Relaxed structures from a DFT study of SiHI2 adsorbed on Co/Si-terminated CoSi(100) precovered with 3.2 Me-amd per nm²

They can include metastable forms and reference structures, such as a clean host or a free molecule. Learned potentials proposed many of the starting structures, and made any amorphous part.

A slab (C20Co64H46I2N10Si65), relaxed in rev-vdW-DF2 with the first 64 atoms held:
207
Lattice="12.4992 0 0 0 12.4992 0 0 0 25" pbc="T T F"
Co 0 2.219 6
Co 6.25 2.219 6
Co 3.125 5.344 6
Co 9.374 5.344 6
Co 0 8.469 6
Co 6.25 8.469 6
Co 3.125 11.594 6
Co 9.374 11.594 6
Si 0.983 0 6.055
Si 7.232 0 6.055
Si 4.107 3.125 6.055
Si 10.357 3.125 6.055
Si 0.983 6.25 6.055
Si 7.232 6.25 6.055
Si 4.107 9.374 6.055
Si 10.357 9.374 6.055
Si 4.687 0.58 6.874
Si 10.937 0.58 6.874
Co 2.468 1.562 6.929
Co 8.718 1.562 6.929
Si 1.562 3.704 6.874
Si 7.812 3.704 6.874
Co 5.593 4.687 6.929
Co 11.842 4.687 6.929
Si 4.687 6.829 6.874
Si 10.937 6.829 6.874
Co 2.468 7.812 6.929
Co 8.718 7.812 6.929
Si 1.562 9.954 6.874
Si 7.812 9.954 6.874
Co 5.593 10.937 6.929
Co 11.842 10.937 6.929
Co 4.687 2.468 8.21
Co 10.937 2.468 8.21
Co 1.562 5.593 8.21
Co 7.812 5.593 8.21
Co 4.687 8.718 8.21
Co 10.937 8.718 8.21
Co 1.562 11.842 8.21
Co 7.812 11.842 8.21
Si 0.58 1.562 8.264
Si 6.829 1.562 8.264
Si 3.704 4.687 8.264
Si 9.954 4.687 8.264
Si 0.58 7.812 8.264
Si 6.829 7.812 8.264
Si 3.704 10.937 8.264
Si 9.954 10.937 8.264
Co 5.344 0 9.139
Co 11.594 0 9.139
Si 3.125 0.983 9.084
Si 9.374 0.983 9.084
Co 2.219 3.125 9.139
Co 8.469 3.125 9.139
Si 0 4.107 9.084
Si 6.25 4.107 9.084
Co 5.344 6.25 9.139
Co 11.594 6.25 9.139
Si 3.125 7.232 9.084
Si 9.374 7.232 9.084
Co 2.219 9.374 9.139
Co 8.469 9.374 9.139
Si 0 10.357 9.084
Si 6.25 10.357 9.084
Co 0.025 2.229 10.422
Co 6.265 2.239 10.418
Co 3.14 5.334 10.424
Co 9.391 5.349 10.428
Co 0.01 8.459 10.422
Co 6.261 8.474 10.424
Co 3.141 11.593 10.411
Co 9.394 11.605 10.413
Si 7.235 0.002 10.484
Si 4.108 3.124 10.492
Si 10.363 3.117 10.485
Si 0.986 6.231 10.49
Si 7.237 6.257 10.495
Si 4.112 9.367 10.49
Si 10.357 9.367 10.488
Si 0.984 12.486 10.486
Si 4.697 0.569 11.299
Si 10.958 0.554 11.318
Co 2.48 1.525 11.349
Co 8.736 1.544 11.334
Si 1.618 3.671 11.334
Si 7.839 3.703 11.311
Co 5.587 4.692 11.334
Co 11.855 4.676 11.328
Si 4.704 6.813 11.318
Si 10.957 6.796 11.34
Co 2.478 7.752 11.311
Co 8.733 7.776 11.332
Si 1.556 9.896 11.303
Si 7.805 9.939 11.287
Co 5.606 10.922 11.338
Co 11.851 10.906 11.338
Co 4.711 2.48 12.593
Co 10.967 2.457 12.591
Co 1.609 5.585 12.624
Co 7.863 5.63 12.607
Co 4.731 8.707 12.596
Co 10.967 8.693 12.577
Co 1.594 11.773 12.558
Co 7.858 11.839 12.566
Si 0.606 1.494 12.785
Si 6.857 1.549 12.756
Si 9.947 4.646 12.797
Si 3.738 10.901 12.781
Si 9.99 10.938 12.813
Si 3.71 4.615 12.896
Si 0.55 7.752 12.865
Si 6.836 7.806 12.871
Co 8.454 9.353 13.336
Si 0.104 3.977 13.392
Si 6.337 4.053 13.419
Co 2.227 9.26 13.378
Co 5.404 12.465 13.418
Co 8.474 3.019 13.492
Si 3.221 7.164 13.463
Co 11.651 12.406 13.466
Si 3.19 0.796 13.578
Si 9.442 0.884 13.591
Co 2.225 2.929 13.591
Co 11.569 6.029 13.61
Co 5.354 6.127 13.576
Si 9.493 7.241 13.587
Si 0.059 10.261 13.62
Si 6.331 10.357 13.638
H 8.178 9.041 15.241
N 5.651 0.195 15.337
H 3.541 10.951 15.257
N 11.902 0.02 15.386
N 2.796 0.407 15.352
N 9.027 0.686 15.386
H 11.32 2.025 15.382
H 4.776 2.097 15.435
N 8.619 2.944 15.413
N 9.479 7.4 15.416
H 9.629 11.201 15.371
N 2.332 2.645 15.539
N 11.179 5.873 15.531
N 12.258 10.243 15.451
N 5.992 10.425 15.454
H 6.512 2.082 15.64
H 8.351 5.015 15.554
H 12.431 8.169 15.573
H 5.971 8.351 15.614
Si 5.036 5.837 15.734
H 12.272 4.113 15.778
C 5.597 1.535 15.898
H 1.976 4.663 15.854
H 1.912 11.066 15.91
C 2.89 11.562 15.895
C 8.828 8.553 16.009
C 9.125 11.899 16.049
C 11.789 1.307 16.066
C 2.533 1.471 16.128
C 8.733 1.804 16.078
C 12.144 11.434 16.097
C 5.844 11.626 16.08
C 8.248 4.119 16.176
C 10.321 6.662 16.157
C 12.43 9.038 16.243
C 5.782 9.229 16.245
H 0.277 1.707 16.323
H 4.667 4.485 16.27
H 8.134 11.479 16.262
C 2.167 3.765 16.443
C 11.834 4.901 16.395
H 9.56 9.301 16.351
H 7.191 4.058 16.497
I 2.877 7.134 16.64
H 4.741 9.162 16.594
H 8.161 8.263 16.832
H 0.882 9.034 16.802
H 3.318 11.543 16.904
H 11.182 1.254 16.983
H 5.468 1.562 16.99
H 0.147 5.368 16.976
H 11.612 8.919 16.971
H 9.706 11.949 16.982
H 1.329 3.614 17.143
H 3.067 3.944 17.051
H 8.851 4.242 17.089
H 11.13 4.418 17.095
H 6.436 9.172 17.124
C 2.536 1.374 17.634
C 8.539 1.764 17.574
C 12.293 11.438 17.599
C 5.883 11.622 17.592
C 10.282 6.743 17.663
H 8.41 0.745 17.948
H 7.662 2.357 17.869
H 0.703 10.898 17.901
H 5.773 0.12 18.023
H 2.628 0.348 17.997
H 3.373 1.965 18.041
H 9.796 7.66 18.008
H 5.084 10.981 17.994
H 6.828 11.193 17.959
H 12.346 12.45 18.008
H 1.62 1.804 18.065
H 9.408 2.209 18.088
H 9.702 5.906 18.081
I 6.331 6.297 18.055
H 11.295 6.699 18.085
H 11.447 10.917 18.077

A slab (C20Co64H46I2N10Si65), relaxed in rev-vdW-DF2 with the first 64 atoms held:
207
Lattice="12.4992 0 0 0 12.4992 0 0 0 25" pbc="T T F"
Co 0 2.219 6
Co 6.25 2.219 6
Co 3.125 5.344 6
Co 9.374 5.344 6
Co 0 8.469 6
Co 6.25 8.469 6
Co 3.125 11.594 6
Co 9.374 11.594 6
Si 0.983 0 6.055
Si 7.232 0 6.055
Si 4.107 3.125 6.055
Si 10.357 3.125 6.055
Si 0.983 6.25 6.055
Si 7.232 6.25 6.055
Si 4.107 9.374 6.055
Si 10.357 9.374 6.055
Si 4.687 0.58 6.874
Si 10.937 0.58 6.874
Co 2.468 1.562 6.929
Co 8.718 1.562 6.929
Si 1.562 3.704 6.874
Si 7.812 3.704 6.874
Co 5.593 4.687 6.929
Co 11.842 4.687 6.929
Si 4.687 6.829 6.874
Si 10.937 6.829 6.874
Co 2.468 7.812 6.929
Co 8.718 7.812 6.929
Si 1.562 9.954 6.874
Si 7.812 9.954 6.874
Co 5.593 10.937 6.929
Co 11.842 10.937 6.929
Co 4.687 2.468 8.21
Co 10.937 2.468 8.21
Co 1.562 5.593 8.21
Co 7.812 5.593 8.21
Co 4.687 8.718 8.21
Co 10.937 8.718 8.21
Co 1.562 11.842 8.21
Co 7.812 11.842 8.21
Si 0.58 1.562 8.264
Si 6.829 1.562 8.264
Si 3.704 4.687 8.264
Si 9.954 4.687 8.264
Si 0.58 7.812 8.264
Si 6.829 7.812 8.264
Si 3.704 10.937 8.264
Si 9.954 10.937 8.264
Co 5.344 0 9.139
Co 11.594 0 9.139
Si 3.125 0.983 9.084
Si 9.374 0.983 9.084
Co 2.219 3.125 9.139
Co 8.469 3.125 9.139
Si 0 4.107 9.084
Si 6.25 4.107 9.084
Co 5.344 6.25 9.139
Co 11.594 6.25 9.139
Si 3.125 7.232 9.084
Si 9.374 7.232 9.084
Co 2.219 9.374 9.139
Co 8.469 9.374 9.139
Si 0 10.357 9.084
Si 6.25 10.357 9.084
Co 0.025 2.229 10.422
Co 6.265 2.239 10.418
Co 3.14 5.334 10.424
Co 9.391 5.349 10.428
Co 0.01 8.459 10.422
Co 6.26 8.474 10.424
Co 3.141 11.593 10.411
Co 9.394 11.605 10.413
Si 7.235 0.002 10.484
Si 4.108 3.124 10.492
Si 10.363 3.117 10.485
Si 0.986 6.231 10.49
Si 7.237 6.257 10.495
Si 4.112 9.367 10.49
Si 10.357 9.367 10.487
Si 0.984 12.486 10.486
Si 4.697 0.57 11.299
Si 10.958 0.554 11.318
Co 2.48 1.525 11.348
Co 8.736 1.544 11.334
Si 1.617 3.671 11.333
Si 7.839 3.703 11.312
Co 5.587 4.692 11.334
Co 11.855 4.676 11.328
Si 4.704 6.813 11.318
Si 10.957 6.796 11.34
Co 2.478 7.752 11.311
Co 8.733 7.776 11.332
Si 1.556 9.896 11.303
Si 7.805 9.939 11.287
Co 5.606 10.922 11.338
Co 11.851 10.906 11.338
Co 4.711 2.48 12.593
Co 10.967 2.456 12.591
Co 1.609 5.585 12.623
Co 7.863 5.63 12.607
Co 4.731 8.707 12.596
Co 10.967 8.693 12.577
Co 1.594 11.773 12.558
Co 7.858 11.839 12.566
Si 0.606 1.494 12.785
Si 6.857 1.549 12.756
Si 9.947 4.646 12.797
Si 3.738 10.901 12.782
Si 9.99 10.938 12.813
Si 3.71 4.616 12.895
Si 0.55 7.751 12.865
Si 6.836 7.806 12.871
Co 8.454 9.353 13.336
Si 0.104 3.978 13.392
Si 6.337 4.053 13.419
Co 2.227 9.26 13.378
Co 5.405 12.465 13.418
Co 8.474 3.019 13.492
Si 3.22 7.165 13.463
Co 11.652 12.405 13.466
Si 3.19 0.797 13.577
Si 9.443 0.884 13.592
Co 2.225 2.929 13.59
Co 11.569 6.029 13.611
Co 5.354 6.128 13.576
Si 9.493 7.241 13.587
Si 0.058 10.26 13.619
Si 6.331 10.358 13.638
H 8.178 9.043 15.241
N 5.653 0.196 15.337
H 3.567 10.962 15.271
N 11.904 0.019 15.385
N 2.799 0.41 15.353
N 9.029 0.687 15.388
H 11.322 2.024 15.383
H 4.782 2.1 15.43
N 8.62 2.945 15.414
N 9.478 7.401 15.416
H 9.626 11.2 15.372
N 2.334 2.647 15.537
N 11.177 5.873 15.532
N 12.258 10.241 15.45
N 5.994 10.426 15.454
H 6.516 2.082 15.644
H 8.35 5.015 15.554
H 12.433 8.168 15.573
H 5.968 8.352 15.615
Si 5.037 5.837 15.735
H 12.262 4.108 15.78
H 1.962 4.663 15.848
C 5.599 1.536 15.898
H 1.914 11.058 15.864
C 2.887 11.562 15.889
C 8.828 8.555 16.008
C 11.794 1.307 16.065
C 2.54 1.475 16.128
C 8.736 1.806 16.079
C 12.148 11.434 16.096
C 5.845 11.628 16.08
C 9.128 11.901 16.052
C 8.248 4.12 16.175
C 10.32 6.663 16.158
C 12.432 9.037 16.243
C 5.78 9.231 16.245
H 0.283 1.707 16.317
H 4.67 4.484 16.271
H 9.561 9.303 16.349
H 8.137 11.484 16.273
C 2.163 3.769 16.438
C 11.829 4.899 16.396
H 7.192 4.058 16.497
I 2.878 7.133 16.642
H 4.738 9.166 16.593
H 8.162 8.267 16.832
H 0.885 9.034 16.799
H 3.277 11.539 16.914
H 11.19 1.254 16.984
H 5.464 1.563 16.988
H 3.064 3.958 17.042
H 0.143 5.364 16.977
H 11.616 8.918 16.972
H 9.715 11.951 16.981
H 1.329 3.611 17.143
H 8.851 4.245 17.089
H 11.122 4.419 17.098
H 6.433 9.172 17.125
C 2.551 1.385 17.635
C 8.544 1.767 17.575
C 12.306 11.438 17.597
C 5.88 11.624 17.591
C 10.281 6.746 17.663
H 8.415 0.747 17.95
H 7.666 2.358 17.87
H 0.722 10.904 17.891
H 5.784 0.124 18.022
H 2.689 0.367 18.004
H 3.363 2.014 18.035
H 9.804 7.669 18.007
H 5.071 10.994 17.992
H 6.819 11.182 17.961
H 12.356 12.45 18.006
H 1.619 1.779 18.067
H 9.413 2.212 18.088
H 9.691 5.916 18.081
I 6.332 6.298 18.055
H 11.293 6.693 18.086
H 11.467 10.911 18.081

A slab (C20Co64H46I2N10Si65), relaxed in rev-vdW-DF2 with the first 64 atoms held:
207
Lattice="12.4992 0 0 0 12.4992 0 0 0 25" pbc="T T F"
Co 0 2.219 6
Co 6.25 2.219 6
Co 3.125 5.344 6
Co 9.374 5.344 6
Co 0 8.469 6
Co 6.25 8.469 6
Co 3.125 11.594 6
Co 9.374 11.594 6
Si 0.983 0 6.055
Si 7.232 0 6.055
Si 4.107 3.125 6.055
Si 10.357 3.125 6.055
Si 0.983 6.25 6.055
Si 7.232 6.25 6.055
Si 4.107 9.374 6.055
Si 10.357 9.374 6.055
Si 4.687 0.58 6.874
Si 10.937 0.58 6.874
Co 2.468 1.562 6.929
Co 8.718 1.562 6.929
Si 1.562 3.704 6.874
Si 7.812 3.704 6.874
Co 5.593 4.687 6.929
Co 11.842 4.687 6.929
Si 4.687 6.829 6.874
Si 10.937 6.829 6.874
Co 2.468 7.812 6.929
Co 8.718 7.812 6.929
Si 1.562 9.954 6.874
Si 7.812 9.954 6.874
Co 5.593 10.937 6.929
Co 11.842 10.937 6.929
Co 4.687 2.468 8.21
Co 10.937 2.468 8.21
Co 1.562 5.593 8.21
Co 7.812 5.593 8.21
Co 4.687 8.718 8.21
Co 10.937 8.718 8.21
Co 1.562 11.842 8.21
Co 7.812 11.842 8.21
Si 0.58 1.562 8.264
Si 6.829 1.562 8.264
Si 3.704 4.687 8.264
Si 9.954 4.687 8.264
Si 0.58 7.812 8.264
Si 6.829 7.812 8.264
Si 3.704 10.937 8.264
Si 9.954 10.937 8.264
Co 5.344 0 9.139
Co 11.594 0 9.139
Si 3.125 0.983 9.084
Si 9.374 0.983 9.084
Co 2.219 3.125 9.139
Co 8.469 3.125 9.139
Si 0 4.107 9.084
Si 6.25 4.107 9.084
Co 5.344 6.25 9.139
Co 11.594 6.25 9.139
Si 3.125 7.232 9.084
Si 9.374 7.232 9.084
Co 2.219 9.374 9.139
Co 8.469 9.374 9.139
Si 0 10.357 9.084
Si 6.25 10.357 9.084
Co 0.012 2.215 10.42
Co 6.258 2.208 10.42
Co 3.138 5.351 10.412
Co 9.397 5.359 10.409
Co 0.034 8.492 10.423
Co 6.264 8.485 10.421
Co 3.143 11.578 10.434
Co 9.39 11.601 10.425
Si 4.1 3.105 10.482
Si 10.363 3.128 10.482
Si 0.989 6.247 10.49
Si 7.237 6.267 10.472
Si 4.112 9.362 10.514
Si 10.366 9.387 10.469
Si 0.994 12.484 10.494
Si 7.226 12.476 10.493
Si 4.7 0.53 11.341
Si 10.964 0.561 11.317
Co 2.481 1.494 11.337
Co 8.72 1.52 11.332
Si 1.554 3.67 11.287
Si 7.822 3.696 11.27
Co 5.59 4.674 11.297
Co 11.846 4.674 11.342
Si 4.707 6.807 11.314
Si 10.964 6.822 11.298
Co 8.728 7.815 11.323
Si 1.614 9.929 11.349
Si 7.825 9.926 11.33
Co 11.853 10.947 11.335
Co 2.494 7.781 11.366
Co 5.595 10.901 11.387
Co 7.874 5.617 12.543
Co 10.948 2.447 12.567
Co 4.699 2.457 12.576
Co 1.59 5.555 12.571
Co 4.72 8.665 12.618
Co 10.993 8.748 12.56
Co 1.614 11.847 12.628
Co 7.83 11.805 12.597
Si 0.552 1.523 12.844
Si 6.813 1.491 12.773
Si 3.72 4.669 12.815
Si 9.99 4.66 12.832
Si 0.619 7.77 12.764
Si 9.956 10.908 12.802
Si 6.855 7.78 12.863
Si 3.714 10.873 12.879
Co 2.195 3.058 13.33
Co 8.414 3.1 13.353
Si 6.314 4.008 13.389
Si 9.494 7.163 13.44
Si 0.089 10.289 13.43
Si 9.452 0.911 13.482
Co 5.44 6.099 13.49
Co 11.634 6.205 13.453
Co 8.539 9.252 13.52
Si 3.259 0.925 13.601
Si 0.049 4.047 13.611
Si 3.238 7.065 13.647
Co 2.203 9.21 13.602
Si 6.351 10.192 13.637
Co 5.381 12.363 13.56
Co 11.557 12.351 13.611
H 8.869 3.202 15.138
N 9.223 1.093 15.274
H 3.306 4.723 15.326
H 12.021 8.402 15.341
N 3.172 0.912 15.433
H 1.583 2.239 15.367
N 12.152 4.053 15.425
N 11.909 6.325 15.362
N 2.725 6.731 15.39
N 8.489 9.517 15.433
N 6.215 9.672 15.412
H 4.192 9.95 15.359
N 5.341 0.119 15.494
H 11.98 2.003 15.489
H 7.39 2.155 15.481
N 11.195 12.479 15.541
Si 5.981 5.979 15.61
N 2.192 8.957 15.561
H 10.534 9.863 15.569
C 8.464 2.267 15.66
H 7.381 12.203 15.691
H 2.216 11.012 15.888
H 0.632 11.931 15.913
C 2.78 5.413 15.998
C 11.774 7.594 16.039
C 4.257 0.507 16.136
C 10.138 0.543 16.095
C 2.243 1.791 16.129
C 11.984 5.228 16.077
C 2.38 7.785 16.146
C 7.353 9.519 16.105
C 4.95 9.665 16.089
C 11.859 2.853 16.162
H 1.773 5.001 16.155
C 9.662 9.832 16.224
I 8.493 6.067 16.339
C 6.523 12.428 16.331
H 10.734 7.714 16.357
C 12.184 11.946 16.446
H 10.816 2.877 16.508
H 4.704 8.658 16.46
C 2.091 10.091 16.467
H 2.773 2.609 16.645
H 8.589 2.545 16.717
H 5.51 6.896 16.717
H 9.54 10.82 16.686
H 11.935 10.917 16.756
H 6.727 0.847 16.906
H 1.616 1.255 16.857
H 3.326 5.422 16.948
H 12.422 7.695 16.921
H 4.916 10.374 16.93
H 0.006 2.713 17.046
H 9.829 9.11 17.04
H 1.121 10.105 16.982
H 6.401 11.619 17.061
I 5.647 3.852 17.208
H 2.867 10.079 17.247
H 12.306 0.055 17.36
C 4.141 0.499 17.641
C 9.922 0.605 17.592
C 11.872 5.194 17.581
C 2.3 7.601 17.645
C 7.344 9.394 17.609
H 8.862 0.77 17.82
H 3.133 0.175 17.935
H 10.964 4.642 17.872
H 1.81 6.654 17.899
H 7.963 8.537 17.91
H 0.232 4.673 18.033
H 11.796 6.193 18.017
H 6.336 9.234 18.002
H 10.501 1.413 18.067
H 4.303 1.503 18.063
H 3.317 7.558 18.073
H 1.756 8.411 18.139
H 7.765 10.294 18.086
H 10.23 12.166 18.073
H 4.868 12.322 18.104
